1. a-Al₂O₃ (7.2 F/nm²), intact adsorbed AlMe2(OiPr), adsorbed at a surface density of 0.90 × 10¹⁴ per cm²: r²SCAN on r²SCAN+rVV10 geometries (remark: one small patch, and a learned potential made the glass; the surface is metastable, as it has a lower form; a bond of the surface opens) shift of the vacuum level by the adsorbate (relative to the adsorbate-free surface) -0.53 eV
2. CoH(PF₃)₂ on Co/Si-terminated CoSi₂(110): rev-vdW-DF2 shortest bond from adsorbate Co to surface Si 2.23 Å, shortest bond from adsorbate Co to surface Co 2.49 Å, shortest bond from adsorbate H to surface Co 1.75 Å, Co-P bond length within the adsorbate 2.07 Å, F-P bond length within the adsorbate 1.58 Å, Co-H bond length within the adsorbate 1.59 Å
3. N_O near the SiO₂/GaN heterointerface on the polar faces, 2.6 Å into the amorphous SiO2 from interface 2, the N face, (000-1), of GaN against SiO2, at a site bonded to 2 Si, Fermi level at the VBM of GaN, against N2 molecules and O2 molecules: HISS (remark: one site in one model; includes a wider rearrangement of the stack; not checked against measurements) formation energy (charge +3) 2.12 eV
4. initially bare ZrN(100), after adsorbing 14.3 O per nm², reaction H2O(g) → O(surface) + H2(g), 0.84 nm² cell: rev-vdW-DF2//r²SCAN+rVV10 (remark: not checked against measurements; a rebuilt layer, which a real surface needn't reach; the slab may be too thin) mean reaction energy (from zero up to this coverage) -1.15 eV